We ran HISS on a Ge dangling bond bonded to two Si atoms and one Ge atom near the interface between SiO2 and fully relaxed Si0.25Ge0.75(001) (1.4 Å into the Si0.25Ge0.75 from interface 1, total charge 0, reaction: Ge• + H2O → Ge-OH + H) (remark: one path at one site in one model; the released atom ends up bonded, not free; not checked against measurements) and found that its energy of the initial state relative to the neutral dangling bond alone and H2O in the gas is 0.07 eV, its energy of the transition state relative to the neutral dangling bond alone and H2O in the gas is 1.76 eV and its energy of the final state relative to the neutral dangling bond alone and H2O in the gas is 0.65 eV.
We ran r²SCAN+rVV10 on a Si dangling bond (backed by two Si and one O) near the interface of SiO2 on Si(001) (1.2 Å into the Si from interface 1, total charge 0, reaction: Si• + H2O → Si-OH + H) (remark: one path at one site in one model; the released atom ends up bonded, not free; an end point may not be fully relaxed; the path dips below its start; not checked against measurements) and found that its energy of the initial state relative to the neutral dangling bond alone and H2O in the gas is -0.52 eV.
We ran RPBE on a Si dangling bond backed by two C and one N near the nitrided SiO2/4H-SiC(11-20) interface (0.6 Å into the 4H-SiC from interface 1, total charge 0, reaction: Si• + H2O → Si-OH + H) (remark: one path at one site in one model; an end point may not be fully relaxed; not checked against measurements) and found that its energy of the initial state relative to the neutral dangling bond alone and H2O in the gas is 0.62 eV.
When a Si DB backed by three Si atoms near the Si(001)/HfO2 interface (0.6 Å into the Si from interface 1, the upper (001) face of Si against HfO2, total charge 0, reaction: Si• + H2O → Si-OH + H) is calculated with HSE06 (remark: one path at one site in one model; the released atom ends up bonded, not free; an end point may not be fully relaxed; not checked against measurements), the energy of the initial state relative to the neutral dangling bond alone and H2O in the gas is -0.01 eV and the energy of the final state relative to the neutral dangling bond alone and H2O in the gas is 0.34 eV.
We ran HSE06 on a Si dangling bond (backed by two Si and one O) near the interface of Al2O3 on Si(001) (0.6 Å into the Si from interface 2, the lower (001) face of Si against Al2O3, total charge 0, reaction: Si• + H2O → Si-OH + H) (remark: one path at one site in one model; the molecule starts bonded to another atom; the released atom ends up bonded, not free; an end point may not be fully relaxed; not checked against measurements) and found that its energy of the initial state relative to the neutral dangling bond alone and H2O in the gas is -0.89 eV.
We ran RPBE on a near-interface Si dangling bond with Si-Ge, Si-O and Si-Si back bonds in the stack of SiO2 on Si0.5Ge0.5(001) biaxially strained to match Si (0.7 Å into the Si0.5Ge0.5 from interface 2, total charge 0, reaction: Si• + H2O → Si-OH + H) (remark: one path at one site in one model; the released atom ends up bonded, not free; not checked against measurements) and found that its energy of the initial state relative to the neutral dangling bond alone and H2O in the gas is 1.47 eV and its energy of the transition state relative to the neutral dangling bond alone and H2O in the gas is 1.62 eV.
When a Si dangling bond (backed by two Si and one Ge, a centre of the Pb family) near the interface of SiO2 on Si0.75Ge0.25(001) strained to Si (0.9 Å into the Si0.75Ge0.25 from interface 1, total charge 0, reaction: Si• + H2O → Si-OH + H) is calculated with r²SCAN+rVV10 (remark: one path at one site in one model; the released atom ends up bonded, not free; not checked against measurements), the energy of the initial state relative to the neutral dangling bond alone and H2O in the gas is -0.51 eV and the energy of the transition state relative to the neutral dangling bond alone and H2O in the gas is 0.49 eV.
When a dangling bond on a Ga atom back-bonded to two As and one O, near the interface between Al2O3 and GaAs(001) terminated by Ga (0.8 Å into the GaAs from interface 1, the upper cation-terminated (001) face of GaAs against Al2O3, total charge 0, reaction: Ga• + H2O → Ga-OH + H) is calculated with RPBE (remark: one path at one site in one model; the released atom ends up bonded, not free; an end point may not be fully relaxed; the path dips below its start; not checked against measurements), the energy of the initial state relative to the neutral dangling bond alone and H2O in the gas is 0.71 eV.
We ran HISS on an As dangling-bond centre with one As, one Ga and one In neighbour near the interface of Al2O3 and As-terminated In0.5Ga0.5As(001) (1.4 Å into the In0.5Ga0.5As from interface 2, the lower As-terminated (001) face of In0.5Ga0.5As against Al2O3, total charge 0, reaction: among the atoms of As• + H2O, a step that breaks O-H and forms As-H) (remark: one path at one site in one model; the reactants have a lower arrangement; not checked against measurements) and found that its energy of the initial state relative to the neutral dangling bond alone and H2O in the gas is -0.81 eV.
We ran r2SCAN on a N3≡Ga• dangling bond near the SiO2/Al0.25Ga0.75N polar-face interfaces (0.6 Å into the Al0.25Ga0.75N from interface 1, the metal face, (0001), of Al0.25Ga0.75N against SiO2, total charge 0, reaction: Ga• + H2O → Ga-OH + H) (remark: one path at one site in one model; the released atom ends up bonded, not free; may include a change elsewhere in the stack; the reactants have a lower arrangement; not checked against measurements) and found that its energy of the initial state relative to the neutral dangling bond alone and H2O in the gas is -1.50 eV.
When a dangling-bond center As2O≡In• near the interface between HfO2 and an In-terminated InAs(001) substrate (0.3 Å into the InAs from interface 1, the upper cation-terminated (001) face of InAs against HfO2, total charge 0, reaction: In• + H2O → In-OH + H) is calculated with RPBE (remark: one path at one site in one model; the released atom ends up bonded, not free; an end point may not be fully relaxed; not checked against measurements), the energy of the initial state relative to the neutral dangling bond alone and H2O in the gas is 0.39 eV.
When a Si dangling bond (backed by two N and one O) near the interface of Si4O5N2 on Si(001) (1.9 Å into the amorphous Si4O5N2 from interface 1, total charge 0, reaction: Si• + H2O → Si-OH + H) is calculated with r²SCAN+rVV10 (remark: one path at one site in one model; an end point may not be fully relaxed; the path dips below its start; not checked against measurements), the energy of the initial state relative to the neutral dangling bond alone and H2O in the gas is -0.64 eV.
When a threefold-coordinated Si atom bonded to two Ge and one O close to the interface between a HfO2/SiO2 bilayer and Si0.75Ge0.25(001) epitaxially strained to Si (0.4 Å into the Si0.75Ge0.25 from interface 4, the lower (001) face of Si0.75Ge0.25 against SiO2, total charge 0, reaction: Si• + H2O → Si-OH + H) is calculated with HISS (remark: one path at one site in one model; the molecule starts bonded to another atom; the released atom ends up bonded, not free; not checked against measurements), the energy of the initial state relative to the neutral dangling bond alone and H2O in the gas is -1.29 eV.